Simulation summary

We ran r2SCAN meta-GGA on Ag₂BeSiO₄ in P1 and found that its net magnetic moment μ is 0.0 μ_B/atom.
When Th₃Sb₄ in I4̄3d is calculated with r2SCANh, the net magnetic moment μ is 0.0 μ_B/atom.
When CaPbZrTiO₆ in P2₁ is calculated with r2SCANh, the net magnetic moment μ is 0.0 μ_B/atom.
We ran r2SCAN meta-GGA on LaPaO₄ in R3̄m and found that its net magnetic moment μ is 0.0 μ_B/atom.
When TaV₂ Laves phase in Fd3̄m is calculated with r2SCAN+rVV10, the net magnetic moment μ is 0.0 μ_B/atom.
We ran r2SCAN+rVV10 on Cd₂AuInTe₄ in Pmn2₁ and found that its net magnetic moment μ is 0.0 μ_B/atom.
We ran r2SCAN meta-GGA on Ag₂GaBTe₄ in I4̄ and found that its net magnetic moment μ is 0.0 μ_B/atom.
We ran r2SCAN+U on Ba₂YCoO₅ in P2₁/c and found that its net magnetic moment μ is 0.0 μ_B/atom.
We ran r2SCAN meta-GGA on HfTa₂N₂ in P6₃/mmc and found that its net magnetic moment μ is 0.0 μ_B/atom.
When MgSb₂S₄ in Pnma is calculated with r2SCAN+rVV10, the net magnetic moment μ is 0.0 μ_B/atom.
We ran r2SCAN meta-GGA on ScPtSn in F-43m and found that its net magnetic moment μ is 0.0 μ_B/atom.
When BaSr3Ti4O12 in P4/mmm is calculated with r2SCAN+rVV10, the net magnetic moment μ is 0.0 μ_B/atom.